Simulation summary

compound & symmetry & case & method & result \\
\hline
TiFeAs$_{2}$ & P$\bar{3}$m1 & - & r2SCAN meta-GGA & calculated electronic band gap 0.00 eV \\
ordered Bi$_{2}$Te$_{0.5}$S$_{2.5}$ & P2$_{1}$/m & - & r2SCAN+rVV10 & E$_{form}$ -0.41 eV atom⁻¹ \\
BiSbCl$_{8}$ & P$\bar{1}$ & (10$\bar{1}$) surface plane & r2SCAN+rVV10 & surface energy σ 0.15 J m-2 \\
cristobalite-type PON & I2$_{1}$2$_{1}$2$_{1}$ & (010) surface plane & r2SCAN meta-GGA & surface energy σ 1.26 J m-2 \\
In23C40F37 & P1 & - & r2SCAN+rVV10 & crystal density 4.35 g cm⁻³; decomposition energy (negative if stable) 26 meV/atom; cohesive energy 5.40 eV atom⁻¹; total DOS at the Fermi energy 0.01 per eV per atom \\
Cu3NiO6 & P-3m1 & - & r2SCAN+U & crystal density 5.22 g cm⁻³; decomposition energy (negative if stable) 111 meV/atom; total DOS at the Fermi energy 0.30 per eV per atom \\
Zr$_{4}$CoPd$_{4}$Sn$_{4}$ & P$\bar{4}$3m & double counting: fixed, bands: pbesol, kelvin: 600 & PBEsol+DMFT at 600 K with a fixed double counting, paramagnetic & DMFT-calculated electronic gap of the paramagnet 0.0 eV; DFT+DMFT mass enhancement factor 2.83; Sommerfeld coefficient γ per formula unit from DMFT 65.5 mJ/(mol K²); DMFT long-time local moment along one axis in the paramagnetic state, maximum over sites 1.50 Bohr magnetons; largest equal-time local moment along one axis in DMFT 1.77 Bohr magnetons \\
Cu$_{2}$PtSi & I4/mcm & - & r2SCAN meta-GGA & magnetic moment 0.00 μB per atom \\
B$_{24}$As$_{3}$P & R3m & - & r2SCAN+rVV10 & magnetic moment 0.00 μB per atom \\
Ta$_{24}$Os$_{5}$Au$_{3}$ & P4/mmm & (103) surface plane & r2SCAN meta-GGA & surface energy σ 2.74 J m-2 \\
SrSc$_{2}$TiS$_{6}$ & P2$_{1}$/c & - & r2SCAN meta-GGA & magnetic moment 0.00 μB per atom \\
TiRu$_{2}$O$_{6}$ & Pnnm & - & r2SCAN+U & G-modulus 105 GPa; Young's modulus E 277 GPa \\